Computed values

β-SiC, oxygen atom occupying a carbon lattice site (OC), charge +1, 1 unpaired electron, no free-carrier scattering, 1e20 defects/cm³; HSE06 (partly with r²SCAN force constants) + T-matrix and Boltzmann transport (remark: the same calculation in r2SCAN missed its lab check on dopants that give free carriers; the defect's scattering is probably a little low; leaves out scattering by the defect's spin or reorientation); average inverse relaxation time for phonon-defect scattering at 2 THz (force-constant change ΔK only): 0.54 ns⁻¹; average inverse relaxation time for phonon-defect scattering at 3 THz (force-constant change ΔK only): 4.5 ns⁻¹; average inverse relaxation time for phonon-defect scattering at 4 THz (force-constant change ΔK only): 44 ns⁻¹; average inverse relaxation time for phonon-defect scattering at 6 THz (force-constant change ΔK only): 130 ns⁻¹; average inverse relaxation time for phonon-defect scattering at 8 THz (force-constant change ΔK only): 43 ns⁻¹; average inverse relaxation time for phonon-defect scattering at 12 THz (force-constant change ΔK only): 88 ns⁻¹